amorphous SiO2 bearing 4.1 OH groups per square nanometer, C atom (in C6H20AlN3; bonded to 3 H and N; C-N 1.49 Å; one of 4 alike) of reacted Al(NMe2)3 (turned into C6H20AlN3 (with H2 from the slab, on O)), surface coverage 0.69 nm⁻² by PBEsol ΔSCF on r2SCAN+rVV10 geometries (remark: its lab check passed, but had no case like this; one small patch, and a learned potential made the glass; the surface is metastable, as it has a lower form; other products may be lower) => C 1s binding energy (referenced to the vacuum level of the adsorbate-free surface, calibrated to one measured line) 291.75 eV
p(2×1)-O/Mo(110) (0.5 ML, threefold hollow), C atom (bonded to 2 H, O and C) of intact adsorbed EtOH, surface coverage 0.89 nm⁻² by RPBE ΔSCF on r2SCAN+rVV10 geometries => BE(C 1s) relative to the Fermi edge with single-line experimental calibration 286.77 eV
hydroxylated monoclinic HfO2(-111), with 2.3 terminal OH and 2.3 bridging OH per nm², C atom (bonded to O and 2 C, and to O of the surface) of intact adsorbed hexafluoroacetylacetone (enol), coverage 0.76 per nm² by PBEsol ΔSCF on r2SCAN+rVV10 geometries (remark: its lab check passed, but had no case like this; at best metastable, as a reacted form is lower; a bond of the surface opens) => C 1s binding energy (referenced to the vacuum level of the adsorbate-free surface, calibrated to one measured line) 294.01 eV
clean (001)-oriented C54 TiSi2 surface, C atom (bonded to 3 H and N; one of 8 alike) of intact adsorbed Hf(NMe2)4, surface coverage 0.64 nm⁻² by RPBE ΔSCF on r2SCAN+rVV10 geometries (remark: its lab check passed, but had no case like this; the thin slab distorts; the surface is metastable, as it has a lower form) => BE(C 1s) relative to the Fermi edge with single-line experimental calibration 285.52 eV
pristine Cu(111), C atom (in C8H8O2Ru; bonded to 2 H and 2 C; one of 2 alike) of reacted tricarbonyl(1,3-cyclohexadiene)ruthenium (split into C8H8O2Ru (on Cu) and CO (on Cu)), surface coverage 1.14 nm⁻² by PBEsol ΔSCF on r2SCAN+rVV10 geometries (remark: its lab check passed, but had no case like this; other products may be lower; the hole is probably overscreened in this small cell; a charge-transfer final state, so the main line may lie higher) => BE(C 1s) relative to the Fermi edge with single-line experimental calibration 284.91 eV
gaseous trichloro(propyl)silane (Si(nPr)Cl3), C atom (bonded to 2 H, C and Si), free gas-phase molecule by HSE06 ΔSCF on r2SCAN+rVV10 geometries => vacuum-referenced C 1s core-level binding energy calibrated against one experimental peak 290.67 eV, C 1s binding energy shift relative to C bonded to 4 H in gas-phase CH4 -0.17 eV
bare Si(100), with buckled dimers (p(2×2)), C atom (in CH3S; bonded to 3 H and S) of reacted MeSH (split into CH3S (on Si) and H (on Si)), coverage 0.85 per nm² by PBEsol ΔSCF on r2SCAN+rVV10 geometries (remark: its lab check passed, but had no case like this; other products may be lower) => C 1s binding energy (referenced to the vacuum level of the adsorbate-free surface, calibrated to one measured line) 289.98 eV
hydroxylated (0001) surface of α-Al2O3 with a bridging OH density of 15.3 nm⁻², C atom (in a molecule with no bond to the surface; bonded to 3 H and C; one of 2 alike) of intact adsorbed iPrOH, surface coverage 0.73 nm⁻² by PBEsol ΔSCF on r2SCAN+rVV10 geometries => C 1s binding energy (referenced to the vacuum level of the adsorbate-free surface, calibrated to one measured line) 289.59 eV
pristine surface of amorphous InGaZnO4, C atom (in C6H15InN; bonded to 3 H and In) of reacted (3-dimethylaminopropyl)dimethylindium (split into C6H15InN (on O) and CH3 (on In)), surface coverage 0.86 nm⁻² by r2SCAN ΔSCF on r2SCAN+rVV10 geometries (remark: its lab check passed, but had no case like this; one small patch, and a learned potential made the glass; other products may be lower) => C 1s binding energy (referenced to the vacuum level of the adsorbate-free surface, calibrated to one measured line) 289.63 eV
pristine Ru(0001), C atom (bonded to N and 3 C) of intact adsorbed tBuNH2, surface coverage 0.99 nm⁻² by r2SCAN ΔSCF on r2SCAN+rVV10 geometries (remark: its lab check passed, but had no case like this) => BE(C 1s) relative to the Fermi edge with single-line experimental calibration 286.40 eV
gaseous butanal, C atom (bonded to 2 H and 2 C; C-C 1.52 Å), free gas-phase molecule by r2SCAN ΔSCF on r2SCAN+rVV10 geometries => vacuum-referenced C 1s core-level binding energy calibrated against one experimental peak 290.87 eV, C 1s binding energy shift relative to C bonded to 4 H in gas-phase CH4 0.03 eV, C 1s CLS in the initial-state approximation, relative to C bonded to 4 H in an isolated CH4 molecule 0.70 eV, C 1s final-state shift (screening part only) vs. C bonded to 4 H in CH4(g) -0.67 eV
bare RuAl(110) surface, C atom (in C2H6FSi; bonded to 3 H and Si; one of 2 alike) of reacted SiMe3F (split into C2H6FSi (on Ru) and CH3 (on Ru)), surface coverage 1.00 nm⁻² by PBEsol ΔSCF on r2SCAN+rVV10 geometries (remark: its lab check passed, but had no case like this; other products may be lower) => BE(C 1s) relative to the Fermi edge with single-line experimental calibration 283.72 eV
amorphous Si3N4 with 4.3 NH2 and 4.3 NH per nm², C atom (bonded to 2 H and 2 C; one of 2 alike) of intact adsorbed BuNH2, coverage 0.86 per nm² by HSE06 ΔSCF on r2SCAN+rVV10 geometries (remark: its lab check passed, but had no case like this; one small patch, and a learned potential made the glass; the surface is metastable, as it has a lower form; a bond of the surface opens) => C 1s binding energy (referenced to the vacuum level of the adsorbate-free surface, calibrated to one measured line) 290.11 eV
OH-terminated m-ZrO2(-111) (4.5 bridging OH nm⁻²), C atom (bonded to H and 2 C) of intact adsorbed hexafluoroacetylacetone (enol), surface coverage 0.75 nm⁻² by PBEsol ΔSCF on r2SCAN+rVV10 geometries (remark: its lab check passed, but had no case like this; at best metastable, as a reacted form is lower; a bond of the surface opens) => C 1s binding energy (referenced to the vacuum level of the adsorbate-free surface, calibrated to one measured line) 289.65 eV
Ir(111), with a quarter layer of O in fcc hollows (2×2), C atom (in C6H15O3Si; bonded to 2 H, O and C; C-O 1.42 Å, C-C 1.51 Å; one of 2 alike) of reacted Si(OEt)4 (split into C6H15O3Si (on Ir and O) and C2H5O (on Ir)), coverage 0.98 per nm² by RPBE ΔSCF on r2SCAN+rVV10 geometries (remark: its lab check passed, but had no case like this; other products may be lower) => BE(C 1s) relative to the Fermi edge with single-line experimental calibration 285.58 eV
hydroxyl-covered MgO(111) bearing 13.1 bridge-bonded OH per nm², C atom (in C2H5S, which has no bond to the surface; bonded to 3 H and C) of the adsorbed product of the step OH* + EtSH → SEt* + H2O, surface coverage 1.09 nm⁻² by r2SCAN ΔSCF on r2SCAN+rVV10 geometries (remark: its lab check passed, but had no case like this; the product may have lower forms) => C 1s binding energy (referenced to the vacuum level of the adsorbate-free surface, calibrated to one measured line) 288.22 eV